{"formula": "triclinic (NH4)2K10LiZn6RhF28", "sg": "P1", "xc": "r2SCAN+rVV10", "cell volume per atom [Å3/atom]": 12}
{"formula": "trigonal ordered WBSe2.75S0.25", "sg": "P-3m1", "xc": "r2SCAN+rVV10", "cell volume per atom [Å3/atom]": 19}
{"formula": "orthorhombic CsB2AsO6", "sg": "Pna21", "xc": "HSE06", "theoretical E_g^dir [eV]": 6.56, "theoretical band gap including spin-orbit coupling [eV]": 6.38}
{"formula": "monoclinic CaMnNH", "sg": "P21/m", "xc": "r2SCAN", "crystallographic density D_x [g/cm³]": 3.43, "energy relative to competing phases [meV/atom]": 37, "cohesion energy [eV/atom]": 3.82}